First-principles data

clean Ir(111), reaction SiH2Cl* → SiH2* + Cl* (further dissociation; following SiH2Cl2 → SiH2Cl* + Cl*; the grafted Si is bonded to two Ir of the surface), 1.02 nm² simulation cell | transition-state theory on r2SCAN+rVV10 (remark: not checked against measurements; a ligand had already left the adsorbed group, unlike in the equation; the starting fragment isn't quite the equation's) | log10 k (k in s⁻¹) at 100 °C 10.0 | log10 k (k in s⁻¹) at 200 °C 10.5 | log10 k (k in s⁻¹) at 300 °C 10.8 | log10 k (k in s⁻¹) at 400 °C 11.1
the reaction Ni(PF3)4(g) + 1/2 [AlI3]2(g) + 3/2 H2(g) → NiAl(s) + 4 PF3(g) + 3 HI(g) | r2SCAN+rVV10//rev-vdW-DF2 (remark: this method missed its lab check, putting depositions too far uphill) | ΔE_elec of reaction 4.71 eV | Δ_rG at 200 °C, p_i = 1 bar for every gas 1.38 eV | Δ_rG at 300 °C, p_i = 1 bar for every gas 0.77 eV | Δ_rG at 400 °C, p_i = 1 bar for every gas 0.16 eV
GaF3 (amorphous), reaction Ga* + 3 F* + 2 HCl(g) → Ga vacancy + GaFCl2(g) + 2 HF(g) at a top Ga atom (originally bonded to 5 F), in-plane supercell area: 1.39 nm2 | r2SCAN+rVV10 (remark: this method missed its lab check on which materials etch; one site of one small amorphous model) | ΔE_rxn per atom removed (overall reaction) 2.31 eV
an adlayer of atomic H on Si-terminated IrSi(011) (axes b < a < c), 1.57 nm² cell | r2SCAN+rVV10//rev-vdW-DF2 (remark: not checked against measurements; the thin slab's top layer has slid) | mean energy of formation per adsorbate from H2(g) at 15.3 per nm² -0.54 eV
amorphous HfO2 with 6.7 OH per nm², reaction O-H* + HfI4 → O-HfI3* + HI at a full inhibitor layer of bis(dimethylamino)dimethylsilane (bound by SiMe2(NMe2)2 + H* → SiC4H12N* + C2H7N; 1.7 per nm²), 1.19 nm² cell | rev-vdW-DF2//r2SCAN+rVV10 (remark: not checked against measurements; one patch of a glass that a learned potential made; other bonds change too) | ΔE, separated reactants → adsorbed products -2.30 eV
the gas-phase reaction GeH4 → GeH3 + H | ωB97M(2)//PBE0-D3(BJ) | bond dissociation enthalpy at 298 K 356.0 kJ/mol
anatase TiO2:Sc,Sb (4 Sc and 4 Sb at Ti sites, 8-formula-unit cell), energetically most favorable arrangement found, stress-free cell (I-4m2), referred to ideal anatase axes with a ≤ b, mechanically clamped single-domain response at 0 K | PBEsol (remark: the same calculation in r2SCAN+rVV10 missed its lab check) | large-signal permittivity along b over ±1 MV/cm 11.2 | field-induced polarization along b at 1 MV/cm 0.90 μC/cm² | stored energy density at 1 MV/cm along the b axis 0.45 J/cm³
amorphous InGaZnO4 quenched at 3 K/ps, O atom (neighbours Ga at 1.83 Å (which has 5 O), Zn at 2.03 Å (4 O), In at 2.14 Å (6 O), In at 2.25 Å (5 O); 3.19 Å from the defect) at an O vacancy (charge 0; the missing O was bonded to 2 In and 1 Ga; nearest metals Ga at 1.6 Å, In at 1.8 Å, In at 2.4 Å, Ga at 3.3 Å and Zn at 3.4 Å) | LAK on r2SCAN geometries (remark: such values missed their lab check; a learned potential made the glass) | ¹⁷O QCC (C_Q) -2.48 MHz | EFG asymmetry parameter η 0.61
anatase TiO2:Gd,Ta (1 Gd and 1 Ta at Ti sites, 8-formula-unit cell), lowest-energy configuration in the search, zero-stress geometry, symmetry P1, a ≤ b along the parent anatase axes, single-domain crystal at constant strain, 0 K | r2SCAN+rVV10 with PBEsol's Born charges and ε∞ (remark: this method missed its lab check; a very soft mode makes the permittivity uncertain along one axis; the cell is polar, so this may be a frozen ferroelectric's response) | lowest eigenvalue of ε(0) 22.0 | principal static dielectric constant ε_2 (ε_1 ≤ ε_2 ≤ ε_3) 50.9 | largest eigenvalue of the static dielectric tensor 58.3
the gas-phase reaction Al(CH3O)(CH3)2 → AlH(CH3)2 + HCHO | optB88-vdW//PBE0-D3(BJ) (remark: the same calculation in ωB97M-V missed its lab check) | ΔH_rxn at 298 K 216.9 kJ/mol
D024 Pd3Zr (P63/mmc, #194), r2SCAN-relaxed structure | PBEsol | Sharvin conductance per unit area through the (0001) plane 0.272 ×10¹⁵ S/m² | Sharvin conductance per unit area through the (10-10) plane 0.188 ×10¹⁵ S/m² | Sharvin conductance per unit area through the (11-20) plane 0.186 ×10¹⁵ S/m² | Sharvin conductance per unit area through the (10-11) plane 0.200 ×10¹⁵ S/m²
polar orthorhombic (Pca21) Hf0.5Zr0.5O2 with Ba on 3.12% of the cation sites and compensating vacancies on 1.56% of the O sites, (001) film at -2% biaxial strain, one quasi-random Zr16Hf15BaO63 cell | r2SCAN+rVV10 | average dynamical charge of Ba, Born (transverse) 2.88 e | average dynamical charge of Hf, Born (transverse) 5.24 e | average dynamical charge of Zr, Born (transverse) 5.31 e | average dynamical charge of O, Born (transverse) -2.64 e
gas-phase reaction SiCl3(CH2CH2CH3) + SiH3NHSiH3 → SiCl2(N(SiH3)2)(CH2CH2CH3) + HCl, second reactant: a molecular model of an imide bridge; surface modeled: silicon nitride | PW6B95-D3(BJ)//ωB97X-D3(BJ) (remark: not checked against measurements; part of the path wasn't followed, so the barrier may be higher) | activation enthalpy ΔH‡ at 298 K for the singlet pathway from isolated reactants 67.1 kJ/mol
clean Mo(110), Si atom (in H6NSi3; bonded to 2 H and N, and to 2 Mo of the surface; one of 3 alike) of reacted trisilylamine (split into H7NSi3 (on Mo) and 2 × H (on Mo)), coverage 0.89 × 10¹⁴ cm⁻² | r2SCAN ΔSCF on r2SCAN+rVV10 geometries (remark: not checked against measurements; other products may be lower) | shift in Si 2p3/2 binding energy from that of Si bonded to 3 H and N in SiH3(NSi2H6) vapor, after adding the surface's pre-adsorption work function -2.45 eV | initial-state part of the Si 2p3/2 shift (relative to Si bonded to 3 H and N in gaseous SiH3(NSi2H6), after adding the adsorbate-free surface's work function) 0.79 eV | final-state (screening) part of the Si 2p3/2 shift (relative to Si bonded to 3 H and N in gaseous SiH3(NSi2H6), after adding the adsorbate-free surface's work function) -3.24 eV
aqueous cleavage of the Hf-O bond of Hf(OH)3-OZr(OH)3 (a cluster model of doped or mixed HfO2) by H2O2 (keeping its O-O bond), 3 additional explicit H₂O, etchant at 1 mol L⁻¹, path starting with binding of the new group at the metal center | r2SCAN-D4/SMD//B3LYP-D4 (remark: this method missed its lab check; the change with temperature is unreliable; the metal has fewer neighbors than in many solids, so may react far more easily than its film; the metal may hold too few waters; ωB97M-V's barriers on metals are below measured ones; forms with a further bridge, which can be much lower, were left out) | per-bond log10 TST rate (rate in s⁻¹) for 1 M etchant at T = 80 °C 4.9
SiH2Br2* decomposition to SiHBr2* + H* on the Si termination of C49-TiSi2(021) in the a < c < b cell setting | harmonic transition-state theory on r2SCAN+rVV10//rev-vdW-DF2 (remark: the same calculation in rev-vdW-DF2 missed its lab check on barriers; DFT didn't follow the whole path) | log10 of the forward rate constant in s⁻¹ at 200 °C 10.4 | log10 of the forward rate constant in s⁻¹ at 300 °C 10.6 | log10 of the forward rate constant in s⁻¹ at 400 °C 10.8 | 300 °C reverse rate constant per site at unit coverages, log10(k/s⁻¹) 0.6 | log10 of the reactive sticking coefficient at 300 °C -2.7
W replacing Si at a (110) twin boundary in NiSi (MnP-type), number of solute atoms per unit GB area = 2.94 nm⁻² | r2SCAN | shortest W-Si contact 2.41 Å | shortest W-Ni contact 2.46 Å | Bader charge on the tungsten solute 0.61 e | expansion normal to the boundary relative to the clean boundary 0.11 Å
gas-phase reaction Sr(tfac)2 → Sr(tfac) + tfac, tfac: trifluoroacetylacetonato | r2SCAN-D4//PBE0-D3(BJ) (remark: not checked against measurements) | bond dissociation enthalpy at 298 K 502.2 kJ/mol
fluorinated monoclinic ZrO2(-111) with a surface F density of 18.0 × 10¹⁴ cm⁻², surface Zr atom (bonded to 5 F and 4 O; 2.1 Å below the surface's top heavy atom; one of 3 alike) | r2SCAN ΔSCF on r2SCAN+rVV10 geometries (remark: its lab check passed, but had no case like this; the surface is metastable, as it has a lower form; less sure for a transition metal in a compound) | Zr 3d5/2 core-level shift with respect to the substrate line 1.36 eV | initial-state contribution to the Zr 3d5/2 core-level shift relative to the substrate peak 0.99 eV | final-state contribution to the Zr 3d5/2 core-level shift relative to the substrate peak 0.37 eV
clean TiN(100) surface, ordered monolayer of the thiol C8H18S (R-SH → RS* + ½ H2, R = octyl), molecules packed at 3.74 per nm², 1 to a cell | r2SCAN+rVV10 on rev-vdW-DF2 geometries (remark: this kind of calculation missed its lab check; such changes were mostly too negative) | work function shift ΔΦ on coating 1.59 eV
lead zirconate titanate 50/50 (R3m, #160), W_Zr defect | HSE06 | nearest-neighbour distance d_NN of W (neighbour: O), charge +2 1.81 Å | W displacement from the ideal lattice site, charge state +2 0.09 Å | nearest-neighbour distance d_NN of W (neighbour: O), charge +1 1.78 Å | W displacement from the ideal lattice site, charge state +1 0.11 Å | nearest-neighbour distance d_NN of W (neighbour: O), charge 0 1.92 Å | W displacement from the ideal lattice site, charge state 0 0.11 Å
H migration toward the interior of ruthenium at its stepped (10-15) surface, H coverage 1.0 atoms/nm², from the most stable surface site to the most stable subsurface site up to 2.15 Å deep | r2SCAN+rVV10 on rescaled rev-vdW-DF2 geometries | overall classical barrier height (ZPE excluded) 1.32 eV
reaction of HF with SiCl(OSiH3)3 in water to give HCl and SiF(OSiH3)3, non-ionized species at 1 mol·L⁻¹ in pure water, solvent not modeled explicitly | ωB97M-V/C-PCM//B3LYP-D4 (remark: checked against only a few measurements) | G(products) − G(reactants) at 25 °C -45.1 kJ/mol
clean W(110), reaction Mo(cht)(CO)3 → C10H7MoO3* + H* (by C-H scission; Mo(cht)(CO)3 = tricarbonyl(cycloheptatriene)molybdenum) at a full inhibitor layer of acetylacetone (enol) (bound by Hacac → C5H7O2* + ½ H2; 2.7 per nm²), 1.48 nm² periodic slab model | r2SCAN+rVV10 (remark: not checked against measurements; a product has no bond to the surface, and might desorb) | ΔE, separated reactants → adsorbed products -0.37 eV
cubic diindium trioxide, N_O–N_O complex, charge +1, spin 1/2, about C2 symmetry, nucleus: In with 4 O at 2.12 to 2.16 Å and 2 N at 2.22 Å, 2.22 Å from the atom with the most spin | HSE06 (remark: the isotropic part lacks core polarization) | ¹¹⁵In isotropic hyperfine constant -446 MHz | axial component of the ¹¹⁵In hyperfine tensor, (A∥ − a_iso)/2 24.7 MHz
gaseous HfO(OH), name: hydroxooxohafnium | binary-encounter-Bethe (BEB) theory on Hartree-Fock orbitals with an ωB97M-V threshold (remark: not checked against measurements; Hartree-Fock's electronic state may differ from DFT's) | peak value of the total electron ionisation cross-section Q_ion 7.75 Å² | E(σ_max) for electron-impact ionization 78 eV
gas-phase ion-pair formation e⁻ + BCl2(SMe) → BCl(SMe)⁺ + Cl⁻ + e⁻ | r2SCAN-D4//ωB97X-D3(BJ) (remark: not checked against measurements) | thermodynamic threshold (T = 0 K) 8.34 eV
HfO2, tetragonal, S.G. P42/nmc, 3.12% of cation sites occupied by Ce, zero pressure, one Hf31CeO64 SQS | r2SCAN+rVV10 | average dynamical charge of Ce, Born (transverse) 5.31 e | average dynamical charge of Hf, Born (transverse) 5.29 e | average dynamical charge of O, Born (transverse) -2.65 e
dissociative electron ionisation of an isolated IrOF3 molecule into IrOF2⁺, atomic fluorine and 2 outgoing electrons | PBE0-D3(BJ)//ωB97X-D3(BJ) (remark: not checked against measurements) | thermodynamic threshold (T = 0 K) 13.32 eV
amorphous Si2N2O substrate exposing 1.7 NH2, 3.4 OH and 3.4 NH sites per square nanometer, reaction O-H* + Si2H6 → O-SiH2(SiH3)* + H2, 1.18 nm² periodic slab model | ωB97M-V//r2SCAN+rVV10 (remark: not checked against measurements; its edge-sharing tetrahedra may be unusually reactive; one patch of a glass that a learned potential made; the slab has a lower form) | ΔE, separated reactants → adsorbed products -0.99 eV | overall energy change of reaction from isolated reactants to isolated products -1.01 eV
clean 2×1-reconstructed Si(001) surface, band of the symmetric Ge-H stretch of GeH3 bonded to Ge (one mode per cell) at the reacting site after the step GeH4(g) → GeH3* + H* (at neighbouring atoms of two dimers in one row (bare Si and bare Ge)), slab model with a cell area of 2.4 nm² | rev-vdW-DF2 (remark: the product may have lower forms) | harmonic frequency ω 2043 cm⁻¹
isolated neutral Zn–Hg atom pair, lowest-lying electronic state obtained | scalar-relativistic r2SCAN | HOMO level at 2.4 Å separation -5.17 eV | HOMO level at 2.6 Å separation -5.35 eV | HOMO level at 2.8 Å separation -5.53 eV